Relaxed structures from a DFT study of interstitial H near the interface of SiO2 on Si(110)

They can include metastable forms and reference structures, such as a clean host or a free molecule. Learned potentials proposed many of the starting structures, and made any amorphous part.

A periodic cell (H7O73Si152, charge +1), relaxed in r2SCAN:
232
Lattice="10.8886 0 0 0 11.5491 0 -0.1241 0.8352 31.0585" pbc="T T T"
Si 1.501 0.33 0.612
Si 7.926 2.169 0.622
Si 1.526 4.097 0.554
Si 7.973 6.097 0.646
Si 2.866 6.054 0.676
Si 1.44 7.912 0.682
Si 2.727 9.882 0.705
Si 6.613 0.226 0.806
Si 2.909 2.205 0.772
Si 6.68 4.148 0.841
Si 8.066 9.95 0.806
Si 6.702 8.049 0.873
Si 9.502 2.206 2.429
Si 0.029 4.122 2.442
Si 0.012 0.306 2.488
Si 9.527 6.049 2.455
Si -0.004 7.969 2.556
Si 9.541 9.92 2.618
Si 5.351 0.254 2.75
Si 4.073 6.048 2.693
Si 3.996 9.892 2.692
Si 4.067 2.214 2.782
Si 5.408 4.13 2.776
Si 5.385 8.002 2.779
Si 8.186 2.199 4.446
Si 1.298 0.287 4.5
Si 1.293 4.13 4.475
Si 8.191 6.047 4.459
Si 1.302 7.97 4.534
Si 6.821 0.274 4.567
Si 2.643 2.21 4.609
Si 6.84 4.126 4.594
Si 2.656 6.048 4.553
Si 6.831 7.975 4.601
Si 2.639 9.902 4.579
Si 8.184 9.904 4.555
Si 10.859 0.277 6.449
Si 9.502 2.196 6.414
Si 10.852 4.126 6.424
Si 9.501 6.051 6.428
Si 5.428 0.277 6.472
Si 4.061 2.204 6.488
Si 5.435 4.124 6.485
Si 4.061 6.044 6.455
Si 5.427 7.971 6.492
Si 10.858 7.97 6.473
Si 4.059 9.9 6.468
Si 9.511 9.899 6.488
Si 8.138 2.196 8.348
Si 1.348 0.272 8.373
Si 6.777 0.272 8.398
Si 2.704 2.199 8.403
Si 1.34 4.121 8.352
Si 6.781 4.121 8.406
Si 2.707 6.044 8.381
Si 8.135 6.049 8.359
Si 1.349 7.969 8.389
Si 6.775 7.971 8.419
Si 2.709 9.895 8.402
Si 8.136 9.896 8.398
Si 4.059 2.194 10.327
Si 9.507 2.191 10.271
Si -0.026 4.122 10.275
Si 5.42 4.119 10.326
Si 4.063 6.044 10.308
Si 9.505 6.049 10.279
Si -0.014 7.968 10.317
Si 5.422 7.97 10.348
Si 4.061 9.892 10.338
Si 9.512 9.89 10.308
Si -0.019 11.816 10.298
Si 5.418 11.817 10.322
Si 2.684 2.19 12.236
Si 8.144 2.186 12.196
Si 1.334 4.123 12.203
Si 6.79 4.117 12.237
Si 2.7 6.045 12.222
Si 8.147 6.047 12.207
Si 8.16 9.888 12.234
Si 1.334 11.808 12.235
Si 6.79 11.803 12.232
Si 1.34 7.969 12.258
Si 6.788 7.976 12.275
Si 2.702 9.892 12.269
Si 4.071 2.17 14.134
Si 9.524 2.18 14.098
Si -0.026 4.112 14.122
Si 4.087 6.058 14.125
Si 9.504 6.051 14.126
Si 5.414 4.102 14.152
Si -0.018 7.967 14.195
Si 5.419 7.986 14.21
Si 4.04 9.895 14.223
Si 9.503 9.881 14.169
Si -0.019 11.804 14.165
Si 5.424 11.81 14.153
Si 8.214 2.186 16.031
Si 1.458 4.09 15.953
Si 8.08 6.047 15.996
Si 2.711 6.052 16.013
Si 2.764 2.146 16.075
Si 6.796 4.084 16.052
Si 8.092 9.892 16.058
Si 1.315 11.83 16.118
Si 6.792 11.84 16.066
Si 1.304 7.957 16.163
Si 6.714 7.981 16.19
Si 2.672 9.886 16.179
Si 0.159 4.178 17.841
Si 9.501 5.933 17.823
Si 9.628 2.311 17.937
Si 4.042 5.972 17.929
Si 4.127 2.168 18.011
Si 5.462 4.096 17.996
Si 10.701 7.947 18.034
Si 9.413 9.933 17.976
Si 5.465 11.781 18.007
Si 5.289 7.923 18.147
Si -0.059 11.801 18.058
Si 3.998 9.961 18.159
H 3.238 2.185 19.218
O 8.593 2.749 19.157
O 8.601 5.506 19.154
O 0.984 4.336 19.291
O 3.11 5.935 19.296
O 6.363 4.127 19.393
O 8.499 10.016 19.361
O 0.858 11.598 19.421
O 6.419 11.683 19.357
O 6.065 7.614 19.6
O 3.146 10.278 19.558
Si 7.948 4.13 19.71
Si 1.907 5.333 20.159
Si 0.32 7.922 20.321
Si 7.407 10.785 20.26
Si 1.786 10.662 20.36
O 1.09 6.557 20.824
O 1.091 9.272 20.808
H 9.894 7.927 20.991
Si 6.082 8.127 21.121
O 6.608 9.658 21.117
O 8.243 4.114 21.282
O 8.095 11.803 21.318
O 2.54 4.458 21.389
O 2.011 11.514 21.722
O 4.593 8.122 21.806
O 6.962 7.157 22.105
O 5.027 3.951 22.293
Si 3.452 3.644 22.379
O 3.144 2.108 22.596
Si 8.746 4.579 22.719
Si 7.709 0.764 22.795
O 6.615 1.956 22.779
O 9.194 6.139 22.806
Si 2.075 0.937 22.996
O 9.986 3.686 23.217
Si 6.141 3.37 23.35
Si 8.096 7.243 23.277
O 0.713 1.674 23.448
Si 4.407 8.296 23.399
O 8.386 8.841 23.449
O 9.031 1.238 23.568
O 7.403 4.328 23.631
O 6.992 11.128 23.596
H 3.131 5.306 23.832
O 3.152 9.21 23.786
Si 10.198 2.265 23.971
O 3.054 4.319 23.951
O 5.778 8.875 24.038
O 4.051 6.813 24.062
Si 7.192 9.667 24.212
O 2.654 11.706 24.285
O 0.74 10.022 24.64
H 0.277 9.188 24.74
O 5.323 3.255 24.77
O 7.829 6.822 24.842
Si 2.336 10.198 24.786
Si 3.971 3.834 25.391
O 10.113 2.53 25.57
Si 3.651 6.754 25.658
O 2.047 6.933 25.743
O 7.542 9.867 25.775
O 10.309 7.181 25.895
O 9.115 4.894 26.127
O 4.071 5.252 26.136
Si 8.828 6.486 26.08
H 6.77 0.717 26.235
O 3.153 2.732 26.184
O 2.831 9.97 26.312
O 4.458 7.904 26.393
Si 9.461 3.437 26.747
Si 0.786 7.045 26.767
Si 6.779 10.908 26.778
O 5.268 10.395 26.954
Si 4.088 9.333 27.102
O 8.107 2.82 27.391
O 8.16 7.063 27.426
O 1.365 1.307 27.544
Si 2.622 2.297 27.676
O 0.796 5.761 27.707
O 1.011 8.316 27.709
O 10.473 3.547 28.006
O 7.475 10.881 28.231
O 9.86 12.045 28.343
O 2.176 3.66 28.424
O 3.774 1.536 28.51
O 9.683 9.444 28.494
Si 0.771 4.446 28.624
O 3.877 8.92 28.643
O 7.405 4.98 28.691
Si 0.538 12.139 28.743
O 5.912 2.902 28.827
Si 7.448 3.382 28.769
Si 7.434 6.578 28.787
O 5.917 7.159 28.853
Si 0.35 9.201 28.875
O 1.113 10.632 28.913
Si 8.929 10.825 28.89
Si 4.773 8 29.649
Si 4.794 2.087 29.652
O 8.293 2.918 30.078
O 8.307 7.011 30.09
O 0.701 1.364 30.154
O 0.559 4.827 30.171
O 0.462 8.528 30.33
O 3.76 6.999 30.418
O 5.523 0.922 30.501
O 8.855 10.904 30.492
H 3.54 10.72 30.616
O 3.956 3.035 30.651
O 5.526 9.002 30.656
H 5.596 5.04 30.766

A periodic cell (H7O73Si152, charge +1), relaxed in r2SCAN:
232
Lattice="10.8886 0 0 0 11.5491 0 -0.1241 0.8352 31.0585" pbc="T T T"
Si 1.545 4.12 0.52
Si 1.497 0.323 0.624
Si 7.927 2.158 0.636
Si 7.968 6.077 0.639
Si 2.91 2.202 0.749
Si 2.871 6.072 0.699
Si 1.432 7.912 0.728
Si 2.725 9.877 0.723
Si 6.632 0.203 0.84
Si 6.672 4.133 0.849
Si 8.082 9.93 0.828
Si 6.712 8.037 0.879
Si 9.506 2.205 2.435
Si 0.039 4.117 2.417
Si 9.527 6.038 2.448
Si 0.016 0.305 2.501
Si -0.01 7.962 2.586
Si 9.552 9.917 2.635
Si 4.084 6.05 2.705
Si 4.002 9.89 2.702
Si 5.347 0.258 2.764
Si 4.051 2.215 2.777
Si 5.404 4.123 2.784
Si 5.393 8.001 2.783
Si 1.301 0.286 4.509
Si 8.189 2.2 4.452
Si 1.293 4.129 4.463
Si 8.192 6.042 4.455
Si 1.305 7.966 4.55
Si 6.82 0.278 4.576
Si 2.642 2.21 4.611
Si 6.839 4.123 4.598
Si 2.658 6.046 4.558
Si 6.838 7.974 4.603
Si 2.64 9.901 4.585
Si 8.182 9.907 4.562
Si 9.504 2.199 6.417
Si 10.853 4.128 6.416
Si 9.5 6.051 6.425
Si 5.427 0.28 6.477
Si 10.859 0.278 6.454
Si 4.061 2.206 6.488
Si 5.435 4.125 6.488
Si 4.063 6.044 6.459
Si 5.428 7.971 6.49
Si 10.856 7.971 6.48
Si 4.061 9.901 6.471
Si 9.51 9.901 6.493
Si 8.137 2.2 8.349
Si 1.34 4.125 8.345
Si 1.349 0.275 8.374
Si 6.776 0.276 8.4
Si 2.703 2.203 8.401
Si 6.78 4.124 8.408
Si 2.707 6.047 8.383
Si 8.133 6.052 8.355
Si 1.349 7.972 8.392
Si 6.773 7.974 8.417
Si 2.709 9.898 8.403
Si 8.133 9.899 8.4
Si 4.057 2.199 10.323
Si 9.506 2.196 10.268
Si -0.028 4.127 10.267
Si 5.418 4.124 10.325
Si 4.061 6.049 10.311
Si 9.505 6.054 10.272
Si -0.016 7.973 10.315
Si 5.419 7.975 10.342
Si 4.059 9.897 10.338
Si 9.511 9.895 10.308
Si -0.022 11.82 10.296
Si 5.416 11.822 10.321
Si 2.678 2.197 12.228
Si 8.143 2.193 12.192
Si 1.329 4.13 12.195
Si 6.791 4.125 12.233
Si 2.695 6.051 12.225
Si 8.147 6.054 12.199
Si 8.159 9.895 12.232
Si 1.329 11.814 12.231
Si 6.79 11.81 12.228
Si 1.335 7.975 12.255
Si 6.788 7.982 12.263
Si 2.696 9.898 12.265
Si 4.072 2.182 14.117
Si 9.519 2.187 14.095
Si -0.03 4.121 14.115
Si 5.412 4.111 14.143
Si 4.082 6.066 14.128
Si 9.499 6.058 14.12
Si 5.417 11.819 14.14
Si -0.023 7.974 14.19
Si 5.414 7.992 14.189
Si 4.038 9.901 14.214
Si 9.497 9.89 14.172
Si -0.022 11.812 14.163
Si 1.46 4.104 15.939
Si 8.201 2.189 16.023
Si 6.781 4.088 16.05
Si 8.066 6.048 15.983
Si 2.717 6.064 16.028
Si 2.774 2.166 16.057
Si 8.071 9.903 16.054
Si 1.339 11.847 16.096
Si 6.77 11.848 16.059
Si 1.305 7.966 16.151
Si 6.701 7.984 16.166
Si 2.679 9.894 16.174
Si 0.161 4.186 17.825
Si 9.492 5.933 17.802
Si 9.631 2.319 17.915
Si 9.426 9.974 17.944
Si 4.109 2.18 18.009
Si 5.451 4.102 18.001
Si 4.03 5.978 17.967
Si 10.674 7.961 17.992
Si -0.034 11.819 18.021
Si 5.446 11.796 18.008
Si 5.294 7.932 18.128
Si 3.99 9.96 18.167
O 8.597 2.745 19.137
O 8.603 5.501 19.137
H 3.202 2.193 19.198
O 0.985 4.327 19.267
O 3.097 5.931 19.329
O 6.432 11.728 19.334
O 6.367 4.123 19.385
O 8.59 10.161 19.366
O 0.842 11.577 19.41
O 6.168 7.673 19.532
O 3.105 10.227 19.562
Si 7.952 4.124 19.696
Si 1.886 5.309 20.184
Si 7.457 10.89 20.248
Si 0.261 7.888 20.27
Si 1.738 10.613 20.348
O 1.025 6.54 20.789
O 1.022 9.232 20.81
H 9.822 7.898 20.918
Si 6.22 8.179 21.051
O 6.721 9.711 21.084
O 8.254 4.102 21.264
O 8.063 11.934 21.332
O 2.459 4.456 21.427
O 4.753 8.181 21.769
O 1.91 11.392 21.762
O 7.118 7.214 22.013
O 3.057 2.048 22.397
O 4.908 3.937 22.353
Si 3.313 3.647 22.494
Si 8.696 4.585 22.712
Si 7.653 0.808 22.835
O 9.247 6.116 22.799
Si 1.985 0.963 22.912
O 6.552 1.98 22.899
Si 8.192 7.267 23.238
O 0.606 1.674 23.336
O 9.897 3.681 23.261
Si 6.044 3.423 23.403
Si 4.634 8.365 23.36
O 8.575 8.851 23.433
O 7.321 4.401 23.578
O 6.999 11.079 23.558
O 8.966 1.225 23.662
H 0.746 9.318 23.654
O 3.638 9.566 23.73
Si 10.149 2.266 23.983
O 2.87 4.042 24.018
O 4.025 6.971 23.972
O 6.042 8.727 24.059
Si 7.368 9.662 24.198
O 2.423 11.764 24.298
O 1.189 9.3 24.512
Si 2.565 10.234 24.716
O 7.866 6.841 24.795
O 5.292 3.362 24.853
H 1.61 7.967 24.963
Si 3.806 3.8 25.322
Si 3.606 6.739 25.504
O 1.913 7.135 25.55
O 10.153 2.519 25.59
O 7.734 9.926 25.749
O 10.257 7.122 25.989
O 9.046 4.854 26.111
O 3.812 5.263 26.064
Si 8.764 6.442 26.076
H 6.771 12.252 26.24
O 3.207 2.671 26.285
O 2.881 10.004 26.281
O 4.331 7.832 26.397
Si 6.849 10.881 26.739
Si 9.475 3.426 26.751
Si 0.737 7.022 26.804
O 5.369 10.254 26.808
Si 4.124 9.302 27.07
O 8.156 2.775 27.428
O 8.067 7.018 27.405
O 1.084 5.669 27.542
O 1.369 1.261 27.58
Si 2.655 2.221 27.73
O 1.014 8.244 27.778
O 10.502 3.632 27.988
O 7.471 10.84 28.226
O 9.86 11.995 28.342
O 2.206 3.557 28.531
O 9.678 9.398 28.513
O 3.774 1.425 28.583
Si 0.864 4.444 28.592
O 3.924 8.976 28.628
O 7.348 4.934 28.688
O 5.936 2.801 28.838
Si 7.451 3.337 28.781
Si 7.381 6.532 28.786
Si 0.532 12.097 28.766
O 5.876 7.134 28.86
Si 0.338 9.166 28.925
O 1.11 10.587 28.931
Si 8.921 10.785 28.898
Si 4.816 2.011 29.684
Si 4.77 8.022 29.651
O 8.309 2.917 30.098
O 0.621 4.952 30.099
O 8.278 6.97 30.071
O 0.661 1.317 30.18
O 3.725 7.055 30.415
O 0.44 8.508 30.382
O 5.544 0.855 30.542
O 8.847 10.878 30.496
H 3.527 10.695 30.626
O 4.002 2.99 30.677
O 5.549 9.006 30.653
H 5.586 5.03 30.775

A periodic cell (H7O73Si152, charge -1), relaxed in r2SCAN:
232
Lattice="10.8886 0 0 0 11.5491 0 -0.1241 0.8352 31.0585" pbc="T T T"
Si 1.526 4.072 0.509
Si 1.517 0.297 0.59
Si 7.941 2.135 0.623
Si 7.977 6.064 0.619
Si 1.445 7.879 0.644
Si 2.873 6.023 0.659
Si 2.737 9.848 0.688
Si 6.634 0.192 0.837
Si 2.919 2.184 0.751
Si 6.69 4.115 0.835
Si 6.701 8.017 0.833
Si 8.079 9.914 0.784
Si 9.517 2.188 2.428
Si 0.043 4.105 2.422
Si 9.532 6.03 2.437
Si 0.03 0.287 2.478
Si 0.012 7.947 2.536
Si 9.555 9.897 2.6
Si 4.076 6.031 2.684
Si 4.003 9.872 2.681
Si 5.352 0.241 2.764
Si 4.059 2.2 2.779
Si 5.413 4.111 2.768
Si 5.396 7.982 2.756
Si 8.197 2.192 4.443
Si 8.201 6.039 4.447
Si 1.306 0.278 4.496
Si 1.298 4.125 4.466
Si 2.667 6.041 4.549
Si 1.309 7.961 4.522
Si 8.195 9.896 4.541
Si 6.828 0.267 4.572
Si 2.648 2.204 4.611
Si 6.845 4.119 4.588
Si 6.838 7.968 4.585
Si 2.65 9.893 4.572
Si -0.02 0.279 6.448
Si 9.51 2.2 6.413
Si 10.861 4.131 6.42
Si 9.506 6.055 6.422
Si 5.437 0.281 6.478
Si 4.068 2.208 6.489
Si 5.446 4.128 6.484
Si 4.069 6.048 6.454
Si -0.021 7.973 6.465
Si 5.439 7.975 6.483
Si 4.066 9.902 6.466
Si 9.516 9.902 6.481
Si 8.148 2.21 8.35
Si 1.355 0.285 8.375
Si 6.783 0.286 8.405
Si 2.714 2.213 8.407
Si 1.347 4.136 8.353
Si 6.788 4.136 8.409
Si 2.718 6.059 8.382
Si 8.145 6.064 8.358
Si 1.356 7.983 8.386
Si 6.781 7.986 8.417
Si 2.719 9.909 8.405
Si 8.145 9.909 8.398
Si -0.008 0.291 10.305
Si 5.427 0.292 10.332
Si 4.065 2.219 10.335
Si 9.515 2.215 10.273
Si -0.015 4.147 10.282
Si 5.43 4.144 10.333
Si 4.069 6.07 10.314
Si 9.512 6.074 10.281
Si -0.003 7.993 10.319
Si 4.066 9.916 10.348
Si 9.52 9.915 10.312
Si 5.432 7.995 10.352
Si 2.692 2.226 12.246
Si 8.154 2.22 12.198
Si 1.34 4.16 12.217
Si 6.799 4.153 12.247
Si 2.71 6.082 12.233
Si 8.16 6.082 12.214
Si 8.171 9.925 12.243
Si 1.34 11.843 12.247
Si 6.797 11.838 12.244
Si 1.345 8.005 12.265
Si 6.797 8.012 12.281
Si 2.711 9.928 12.285
Si 4.081 2.219 14.144
Si 9.53 2.223 14.101
Si -0.016 4.155 14.143
Si 4.097 6.105 14.137
Si 9.51 6.095 14.138
Si 5.426 4.148 14.166
Si -0.009 8.013 14.206
Si 5.431 8.034 14.219
Si 4.046 9.94 14.246
Si 9.509 9.929 14.183
Si -0.006 11.85 14.185
Si 5.431 11.857 14.167
Si 8.222 2.241 16.031
Si 1.469 4.14 15.979
Si 2.718 6.104 16.024
Si 8.08 6.1 16.004
Si 2.79 2.2 16.093
Si 6.792 4.139 16.08
Si 8.098 9.961 16.074
Si 1.338 11.886 16.136
Si 6.787 11.898 16.087
Si 1.31 8.012 16.175
Si 6.718 8.043 16.204
Si 2.69 9.938 16.215
Si 9.511 5.998 17.827
Si 9.651 2.376 17.93
Si 0.182 4.254 17.885
Si 5.448 4.162 18.038
Si 4.022 6.041 17.964
Si 10.694 8.024 18.026
Si 9.451 10.027 17.975
Si 5.469 11.832 18.049
Si 4.131 2.222 18.051
Si -0.007 11.884 18.1
Si 5.29 7.982 18.169
Si 3.98 10.025 18.241
O 8.543 2.798 19.076
O 8.594 5.556 19.131
H 3.211 2.237 19.227
O 0.993 4.427 19.321
O 3.053 6.053 19.286
O 6.366 4.203 19.414
O 8.566 10.127 19.365
O 0.905 11.718 19.446
O 6.46 11.727 19.359
O 6.123 7.64 19.566
O 3.122 10.348 19.607
Si 7.957 4.176 19.708
Si 1.889 5.448 20.227
Si 0.271 8.05 20.325
Si 7.45 10.844 20.286
Si 1.793 10.806 20.491
O 1.015 6.683 20.788
O 1.02 9.398 20.792
H 9.818 8.041 20.943
Si 6.148 8.134 21.106
O 6.675 9.664 21.073
O 8.35 4.102 21.239
O 8.091 11.854 21.371
O 2.51 4.7 21.483
O 4.668 8.133 21.771
O 2.013 11.56 21.85
O 7.053 7.153 22.043
O 2.914 2.22 22.247
O 4.919 4.005 22.306
Si 3.309 3.75 22.501
O 6.412 1.938 22.649
Si 8.758 4.505 22.733
Si 7.53 0.796 22.817
O 9.217 6.071 22.83
O 0.225 1.129 23.207
Si 1.937 1.187 23.183
O 9.969 3.575 23.234
Si 6.028 3.366 23.304
Si 8.138 7.211 23.269
Si 4.457 8.252 23.378
O 8.421 8.819 23.441
O 7.364 4.26 23.54
O 6.866 11.068 23.522
O 3.233 9.204 23.736
O 8.658 1.358 23.791
Si 10.083 2.108 23.956
O 3.003 4.188 24.046
O 4.145 6.784 23.996
O 5.845 8.789 24.037
H 0.271 10.075 23.996
Si 7.205 9.648 24.176
H 1.828 2.239 24.26
O 2.654 11.679 24.266
O 0.81 9.759 24.725
Si 2.379 10.18 24.721
O 5.336 3.209 24.771
O 7.836 6.781 24.825
Si 3.92 3.783 25.319
Si 3.656 6.629 25.536
O 10.148 2.425 25.571
O 2.057 6.885 25.654
O 7.593 9.918 25.724
O 10.304 7.05 25.896
Si 8.828 6.391 26.05
O 9.056 4.789 26.095
O 4.086 5.186 26.132
H 6.638 12.242 26.25
O 3.31 2.677 26.315
O 2.858 9.911 26.265
O 4.428 7.781 26.363
Si 9.483 3.351 26.711
Si 0.825 6.991 26.682
Si 6.757 10.874 26.749
Si 4.081 9.21 27.034
O 5.309 10.232 26.968
O 8.15 2.729 27.415
O 8.157 6.966 27.408
O 1.4 1.266 27.563
Si 2.67 2.249 27.709
O 0.898 5.723 27.674
O 1 8.253 27.669
O 10.49 3.536 27.977
O 7.486 10.873 28.198
O 9.884 12 28.329
O 2.183 3.579 28.513
O 9.678 9.398 28.495
O 3.748 1.449 28.629
Si 0.803 4.42 28.586
O 3.862 8.835 28.607
O 7.407 4.901 28.731
Si 0.562 12.084 28.725
Si 7.48 3.302 28.767
Si 7.441 6.501 28.766
Si 0.356 9.141 28.825
O 5.954 2.796 28.865
O 5.933 7.091 28.865
O 1.119 10.572 28.909
Si 8.934 10.79 28.855
Si 4.774 7.95 29.608
Si 4.815 2.023 29.689
O 8.325 2.863 30.098
O 0.552 4.822 30.144
O 8.317 6.952 30.075
O 0.684 1.292 30.162
O 0.473 8.481 30.302
O 3.787 6.956 30.43
O 8.844 10.882 30.467
O 5.525 0.858 30.563
O 5.523 8.964 30.625
H 3.559 10.68 30.609
O 4.03 3.013 30.707
H 5.601 5.008 30.769

A periodic cell (H7O73Si152, charge -1), relaxed in r2SCAN:
232
Lattice="10.8886 0 0 0 11.5491 0 -0.1241 0.8352 31.0585" pbc="T T T"
Si 1.546 0.267 0.593
Si 7.946 2.128 0.624
Si 1.508 4.011 0.596
Si 7.959 6.065 0.625
Si 1.426 7.859 0.552
Si 2.821 5.986 0.671
Si 2.743 9.812 0.677
Si 6.633 0.185 0.813
Si 2.942 2.158 0.785
Si 6.689 4.104 0.833
Si 6.671 8.008 0.831
Si 8.07 9.899 0.772
Si 9.511 2.163 2.437
Si 9.524 6.018 2.435
Si 0.025 0.262 2.465
Si 0.024 4.083 2.474
Si 0.004 7.934 2.479
Si 9.539 9.877 2.596
Si 4.052 6.008 2.685
Si 3.997 9.846 2.675
Si 5.362 0.206 2.755
Si 4.081 2.167 2.799
Si 5.406 4.096 2.764
Si 5.38 7.957 2.761
Si 8.184 2.166 4.442
Si 8.195 6.02 4.443
Si 1.295 0.254 4.487
Si 1.292 4.101 4.491
Si 1.294 7.941 4.484
Si 8.19 9.868 4.541
Si 6.825 0.236 4.569
Si 2.642 2.178 4.611
Si 6.84 4.1 4.581
Si 2.654 6.022 4.553
Si 6.829 7.943 4.584
Si 2.637 9.87 4.56
Si 10.857 0.254 6.438
Si 9.498 2.175 6.411
Si 10.85 4.105 6.431
Si 9.5 6.032 6.415
Si -0.026 7.948 6.441
Si 5.426 0.253 6.467
Si 4.06 2.182 6.485
Si 5.435 4.105 6.474
Si 4.059 6.026 6.452
Si 5.428 7.951 6.479
Si 4.054 9.877 6.455
Si 9.511 9.874 6.477
Si 8.135 2.184 8.344
Si 8.134 6.039 8.345
Si 1.344 0.26 8.364
Si 6.773 0.258 8.392
Si 2.704 2.187 8.4
Si 1.338 4.11 8.354
Si 6.777 4.111 8.398
Si 2.707 6.033 8.379
Si 1.346 7.956 8.368
Si 6.77 7.96 8.41
Si 2.707 9.883 8.391
Si 8.136 9.882 8.389
Si 4.056 2.191 10.324
Si 9.502 2.189 10.267
Si -0.029 4.12 10.275
Si 5.418 4.117 10.321
Si 4.059 6.043 10.309
Si 9.5 6.047 10.266
Si -0.015 7.965 10.3
Si 5.42 7.969 10.342
Si 4.055 9.889 10.331
Si 9.509 9.886 10.301
Si -0.022 11.813 10.29
Si 5.417 11.814 10.316
Si 2.679 2.197 12.231
Si 8.141 2.193 12.194
Si 1.328 4.131 12.203
Si 6.786 4.125 12.234
Si 2.697 6.052 12.226
Si 8.146 6.055 12.195
Si 1.333 7.975 12.247
Si 8.159 9.894 12.23
Si 1.327 11.814 12.229
Si 6.787 11.809 12.225
Si 6.783 7.983 12.27
Si 2.697 9.899 12.263
Si 4.067 2.187 14.125
Si 9.518 2.197 14.098
Si -0.028 4.129 14.125
Si 4.08 6.074 14.134
Si 9.499 6.067 14.113
Si 5.417 11.825 14.14
Si 5.41 4.118 14.151
Si -0.018 7.982 14.188
Si 5.415 8 14.206
Si 4.033 9.909 14.219
Si 9.496 9.895 14.169
Si -0.025 11.82 14.161
Si 8.205 2.21 16.03
Si 1.456 4.117 15.957
Si 2.715 6.077 16.033
Si 8.07 6.066 15.976
Si 2.768 2.175 16.069
Si 6.782 4.107 16.059
Si 8.076 9.913 16.054
Si 1.317 11.86 16.106
Si 6.78 11.863 16.05
Si 1.3 7.981 16.16
Si 6.697 7.999 16.193
Si 2.671 9.914 16.179
Si 9.5 5.962 17.794
Si 9.623 2.348 17.936
Si 0.166 4.208 17.854
Si 4.119 2.199 18.013
Si 5.454 4.129 18.02
Si 4.024 6 17.978
Si 10.685 7.977 18.014
Si 9.412 9.973 17.961
Si -0.06 11.837 18.042
Si 5.465 11.82 18
Si 5.274 7.96 18.168
Si 3.991 10.003 18.17
O 8.587 2.796 19.141
O 8.566 5.55 19.094
H 3.213 2.2 19.201
O 0.986 4.351 19.289
O 3.083 5.947 19.323
O 6.462 11.759 19.309
O 6.366 4.154 19.4
O 8.527 10.098 19.351
O 0.852 11.623 19.394
O 3.131 10.332 19.548
O 6.081 7.705 19.594
Si 7.954 4.18 19.717
Si 1.892 5.332 20.221
Si 0.283 7.938 20.309
Si 7.438 10.882 20.255
Si 1.763 10.691 20.366
O 1.072 9.284 20.746
O 1.026 6.571 20.791
H 9.842 7.971 20.941
Si 6.077 8.237 21.124
O 6.622 9.763 21.081
O 8.318 4.206 21.258
O 8.121 11.911 21.291
O 2.481 4.489 21.447
O 1.933 11.507 21.732
O 4.587 8.278 21.762
O 6.953 7.269 22.09
O 4.95 4.015 22.324
O 3.131 2.103 22.404
Si 3.363 3.702 22.53
O 6.641 2.079 22.708
Si 8.735 4.683 22.731
Si 7.734 0.9 22.774
O 9.162 6.25 22.804
Si 2.081 1.003 22.964
O 9.988 3.81 23.223
Si 6.091 3.455 23.348
Si 8.064 7.348 23.294
O 0.726 1.77 23.406
Si 4.409 8.396 23.379
O 8.365 8.946 23.444
O 9.062 1.371 23.529
O 7.363 4.431 23.572
O 7.043 11.264 23.586
O 3.133 9.295 23.736
Si 10.236 2.386 23.958
O 2.955 4.098 24.048
O 4.187 6.911 23.988
O 5.762 9.067 23.984
Si 7.189 9.797 24.205
O 2.624 11.759 24.26
O 5.348 3.266 24.782
O 7.745 6.921 24.831
O 0.758 10.025 24.777
Si 2.354 10.244 24.804
Si 3.925 3.842 25.335
H 0.381 9.303 25.296
Si 3.695 6.747 25.54
O 10.146 2.623 25.558
O 2.143 7.069 25.685
O 7.515 9.978 25.776
O 10.207 7.22 25.937
H 0.676 5.337 26.019
O 8.914 4.922 26.084
O 4.112 5.268 26.073
Si 8.758 6.54 26.06
H 6.557 0.729 26.335
O 3.281 2.741 26.309
O 4.538 7.876 26.344
O 2.96 10.034 26.291
Si 0.803 6.733 26.634
Si 9.482 3.549 26.714
Si 6.733 10.921 26.855
Si 4.101 9.234 27.103
O 5.322 10.261 27.205
O 8.204 2.803 27.417
O 8.039 7.061 27.417
O 0.945 8.291 27.431
O 1.392 1.341 27.554
Si 2.644 2.342 27.727
O 10.494 3.774 27.952
O 0.984 6.046 28.176
O 7.528 10.954 28.258
O 9.915 12.03 28.363
O 2.17 3.673 28.514
O 9.695 9.42 28.465
O 3.743 1.533 28.616
O 3.784 8.759 28.63
Si 0.808 4.553 28.694
Si 0.399 9.102 28.665
Si 0.606 12.073 28.702
Si 7.511 3.331 28.775
O 7.444 4.93 28.762
Si 7.405 6.53 28.782
O 1.157 10.558 28.789
O 5.979 2.827 28.866
O 5.872 7.041 28.904
Si 8.987 10.803 28.88
Si 4.717 7.9 29.637
Si 4.822 2.067 29.684
O 8.341 2.863 30.106
O 8.283 7.001 30.084
O 0.759 1.253 30.151
O 0.54 8.474 30.176
O 0.481 4.642 30.294
O 5.515 0.88 30.544
O 3.762 6.89 30.47
O 8.897 10.854 30.499
O 5.472 8.931 30.639
H 3.574 10.683 30.605
O 4.037 3.037 30.722
H 5.601 4.992 30.769
